Simulation summary

r2SCAN-D4/SMD//B3LYP-D4 run on Si(GeH3)2F-GeH3 + HO2⁻ reaction in aqueous solution (Si–Ge bond oxidation, SiGe cluster model), 3 further explicit waters, etchant at 1 mol/L, multistep oxidation (remark: this method missed its lab check) finished: reactant-complex free energy at 25 °C, referenced to the free reactants = 20.7 kJ mol⁻¹, G_rel of the intermediate (adduct, 25 °C, separated reactants as reference) = -26.4 kJ mol⁻¹, G(TS2) − G(separated reactants) at 25 °C (TS2: Ge–O formation, Si–Ge and O–O cleavage, H transfer) = -33.6 kJ mol⁻¹, ΔG(separated reactants → product complex) at 25 °C = -447.4 kJ mol⁻¹
r2SCAN-D4/SMD//B3LYP-D4 run on aqueous cleavage of the Si-O bond of Si(CH3)2(CH2OC(O)(C(CH3)(=CH2)))-OCH3 by OH⁻, 3 further explicit waters, etchant at 1 mol/L, associative path (remark: this method missed its lab check) finished: reactant-complex free energy at 25 °C, referenced to the free reactants = 24.8 kJ mol⁻¹, Gibbs free energy of the first transition state (Si-O bond formation) relative to the separated reactants at 25 °C = 51.5 kJ mol⁻¹, G_rel of the intermediate (adduct, 25 °C, separated reactants as reference) = 43.0 kJ mol⁻¹, ΔG of TS2 vs. separated reactants (Si–O cleavage, 25 °C) = 44.2 kJ mol⁻¹, ΔG(separated reactants → product complex) at 25 °C = -7.5 kJ mol⁻¹
r2SCAN-D4/SMD//B3LYP-D4 run on aqueous-phase Si–O bond scission in the SiO2 cluster model Si(OSiH3)2F-OSiH3 by HO2⁻ without O–O cleavage in the anion, 3 further explicit waters, etchant at 1 mol/L, associative path (remark: this method missed its lab check) finished: reactant-complex free energy at 25 °C, referenced to the free reactants = 20.2 kJ mol⁻¹, Gibbs free energy of the first transition state (Si-O bond formation) relative to the separated reactants at 25 °C = 27.1 kJ mol⁻¹, G_rel of the intermediate (adduct, 25 °C, separated reactants as reference) = -18.2 kJ mol⁻¹, Gibbs energy of the Si–O cleavage/H-transfer transition state TS2 at 25 °C relative to the reactants at infinite separation = 43.5 kJ mol⁻¹, ΔG(separated reactants → product complex) at 25 °C = -10.5 kJ mol⁻¹
r2SCAN-D4/SMD//B3LYP-D4 run on HF attack on a SiH3-SnH3 cluster representing SiGeSn with Si–Sn bond rupture in aqueous medium, 3 further explicit waters, etchant at 1 mol/L, associative path (remark: this method missed its lab check) finished: reactant-complex free energy at 25 °C, referenced to the free reactants = 30.7 kJ mol⁻¹, ΔG(separated reactants → TS1) for Si-F formation with 2 H transfers at 25 °C = 56.2 kJ mol⁻¹, relative free energy ΔG of the adduct IM1 at 25 °C (separated reactants taken as zero) = 56.9 kJ mol⁻¹, ΔG(separated reactants → Int2) at 25 °C, with the bond cleaved and a new substituent on the central atom = 57.8 kJ mol⁻¹, Gibbs free energy of TS3 (2 H transfers) relative to the separated reactants at 25 °C = 59.7 kJ mol⁻¹, ΔG(separated reactants → product complex) at 25 °C = -24.9 kJ mol⁻¹
r2SCAN-D4/SMD//B3LYP-D4 run on combined attack of HF and H3O⁺ on BF2–OSi(OH)3 with B–O bond rupture in water (molecular model of borosilicate glass), 3 further explicit waters, etchant at 1 mol/L, its parts already together, associative path (remark: this method missed its lab check) finished: reactant-complex free energy at 25 °C, referenced to the free reactants = 19.0 kJ mol⁻¹, G(TS1) − G(separated reactants) for B–F bond formation with H transfer at 25 °C = 21.3 kJ mol⁻¹, relative free energy ΔG of the adduct IM1 at 25 °C (separated reactants taken as zero) = -26.4 kJ mol⁻¹, TS2 free energy referenced to the free reactants (H-transfer step, T = 25 °C) = -23.0 kJ mol⁻¹, Gibbs free energy of the second intermediate (adduct) relative to the separated reactants at 25 °C = -20.8 kJ mol⁻¹, ΔG(separated reactants → product complex) at 25 °C = -23.2 kJ mol⁻¹
ωB97M-V/SMD//B3LYP-D4 run on aqueous cleavage of the Si-Si bond of SiH(OSiH3)(SiH3)-SiH3 (a cluster model of silicon's native oxide) by F⁻, 3 further explicit waters, etchant at 1 mol/L, associative path (remark: this method missed its lab check) finished: reactant-complex free energy at 25 °C, referenced to the free reactants = 18.2 kJ mol⁻¹, relative free energy ΔG of the adduct IM1 at 25 °C (separated reactants taken as zero) = 26.7 kJ mol⁻¹, ΔG(separated reactants → Int2) at 25 °C, with the bond cleaved and a new substituent on the central atom = 54.3 kJ mol⁻¹, INT3 free energy at 25 °C referenced to infinitely separated reactants (after bond scission, with a new group on the reaction center) = 61.5 kJ mol⁻¹, Gibbs free energy of the fourth transition state (H transfer) relative to the separated reactants at 25 °C = 63.6 kJ mol⁻¹, ΔG(separated reactants → product complex) at 25 °C = -72.2 kJ mol⁻¹
ωB97M-V/C-PCM//B3LYP-D4 run on reaction in water in which peracetic acid oxidizes the Si–Si bond of SiH2(OH)–Si(OH)3 (a molecular model of silicon), 3 further explicit waters, etchant at 1 mol/L, multistep oxidation (remark: this method missed its lab check) finished: reactant-complex free energy at 25 °C, referenced to the free reactants = 15.1 kJ mol⁻¹, Gibbs free energy of the first transition state (Si-O bond formation) relative to the separated reactants at 25 °C = 86.5 kJ mol⁻¹, G(intermediate) − G(separated reactants) with the bond still intact at 25 °C = 73.4 kJ mol⁻¹, ΔG(isolated reactants → TS2) at 25 °C (Si-O forms while Si-Si and O-O break in TS2) = 75.3 kJ mol⁻¹, ΔG(separated reactants → product complex) at 25 °C = -584.3 kJ mol⁻¹
PBE0-D3(BJ)/SMD//B3LYP-D4 run on the aqueous cleavage of the In-O bond of In(OH)2(H2O)-OSn(OH)3 (a cluster model of an oxide of In, Ga, Zn or Sn, such as IGZO or ITO) by HF with H3O⁺, 3 further explicit waters, etchant at 1 mol/L, its parts already together, a path on which the metal first binds the new group (remark: this method missed its lab check; includes the metal's uptake of water; the metal may hold too few waters; forms with a further bridge, which can be much lower, were left out) finished: reactant-complex free energy at 25 °C, referenced to the free reactants = -133.4 kJ mol⁻¹, Gibbs free energy of the first transition state (In-F bond formation) relative to the separated reactants at 25 °C = -99.6 kJ mol⁻¹, Gibbs free energy change from the separated reactants to the bond-intact intermediate bearing a new non-water ligand on the metal center at 25 °C = -150.7 kJ mol⁻¹, ΔG of TS2 vs. separated reactants (In–O cleavage, 25 °C) = -104.7 kJ mol⁻¹, ΔG(separated reactants → product complex) at 25 °C = -131.5 kJ mol⁻¹
PBE0-D3(BJ)/SMD//B3LYP-D4 run on cleavage of the Sc–O bond by H2O2 (O–O bond retained) in water for the Sc(OH)2(H2O)-OSc(OH)2(H2O) cluster model of Sc2O3, 3 further explicit waters, etchant at 1 mol/L, a path on which the metal first binds the new group (remark: this method missed its lab check; includes the metal's uptake of water; the metal may hold too few waters; forms with a further bridge, which can be much lower, were left out) finished: reactant-complex free energy at 25 °C, referenced to the free reactants = -52.8 kJ mol⁻¹, Gibbs free energy of the first transition state (Sc-O bond formation) relative to the separated reactants at 25 °C = -30.7 kJ mol⁻¹, free energy of intermediate 1 (bond not yet cleaved, new ligand other than water bound to the metal) at 25 °C with respect to the separated reactants = -48.7 kJ mol⁻¹, TS2 free energy referenced to the free reactants (H-transfer step, T = 25 °C) = -45.3 kJ mol⁻¹, Gibbs free energy of the second intermediate (bond intact, new non-water ligand on the metal) relative to the separated reactants at 25 °C = -61.4 kJ mol⁻¹, TS3 free energy vs. free reactants (Sc-O bond rupture, 25 °C) = -25.7 kJ mol⁻¹
LC-ωPBE-D3(BJ)/SMD//B3LYP-D4 run on aqueous cleavage of the Si-B bond of Si(OH)3-BH3⁻ (a cluster model of boron-doped silicon) by HF2⁻, 3 further explicit waters, etchant at 1 mol/L, direct path with no adduct (remark: this method missed its lab check; continuum solvation is poor at so high a charge) finished: reactant-complex free energy at 25 °C, referenced to the free reactants = 27.2 kJ mol⁻¹, Gibbs free energy of the first transition state (H transfer) relative to the separated reactants at 25 °C = 104.0 kJ mol⁻¹, G(intermediate) − G(separated reactants) with the bond still intact at 25 °C = 42.7 kJ mol⁻¹, Gibbs energy of the second transition state relative to the separated reactants (Si-F forms and Si-B breaks, 25 °C) = 84.7 kJ/mol, ΔG(separated reactants → product complex) at 25 °C = -84.0 kJ mol⁻¹
r2SCAN-D4/SMD//B3LYP-D4 run on HF attack on a Si(OSiH3)F2-OSiH3 cluster representing SiO2 with Si–O bond rupture in aqueous medium, 2 further explicit waters, etchant at 1 mol/L, associative path (remark: this method missed its lab check) finished: reactant-complex free energy at 25 °C, referenced to the free reactants = 21.9 kJ mol⁻¹, G(TS1) − G(separated reactants) for Si–F bond formation with H transfer at 25 °C = 33.2 kJ mol⁻¹, relative free energy ΔG of the adduct IM1 at 25 °C (separated reactants taken as zero) = 26.8 kJ mol⁻¹, Gibbs free energy of the second intermediate (adduct) relative to the separated reactants at 25 °C = 28.3 kJ mol⁻¹, ΔG(separated reactants → product complex) at 25 °C = 34.3 kJ mol⁻¹
ωB97M-V/C-PCM//B3LYP-D4 run on Ge-Ge bond cleavage by HF in the germanium cluster model GeHF2-GeH3 in water, 3 further explicit waters, etchant at 1 mol/L, associative path (remark: this method missed its lab check) finished: reactant-complex free energy at 25 °C, referenced to the free reactants = 37.2 kJ mol⁻¹, relative free energy ΔG of the adduct IM1 at 25 °C (separated reactants taken as zero) = 30.2 kJ mol⁻¹, ΔG(separated reactants → Int2) at 25 °C, with the bond cleaved and a new substituent on the central atom = 168.4 kJ mol⁻¹, ΔG(separated reactants → product complex) at 25 °C = 28.9 kJ mol⁻¹